DFT results

HSE predicts that an In dangling bond (back-bonded to two P and one O) near the HfO2/In-terminated InP(001) interface (1.0 Å inside InP from interface 2, where its bottom cation-terminated (001) surface meets HfO2) (remark: one site in one model) has an integrated spin density in charge state +1 of 0.00 μB, an In–O bond length, the shortest bond of the In atom, in charge state +1 of 2.111 angstrom and an IAO atomic charge of In for the defect in charge state +1 of 0.76 e.